First-principles data

1. CaIn2P2 (space group P63/mmc): DD-RSH-CAM with spin-orbit coupling calculated E_gap 1.17 eV
2. α-MnMoO4 (space group C2/m): r2SCAN+U, with HSE06's ε∞ highest Γ-point phonon frequency including LO–TO splitting 992 cm⁻¹, zero-frequency birefringence 0.11
3. NiSbAs (space group Pmn21, no. 31): r2SCAN+rVV10 net spin moment 0.00 μB per atom
4. Cs3GeTe3 (space group C2/c), (100) surface: r²SCAN (remark: perhaps lowered by a distortion) surface energy γ 0.19 J/m²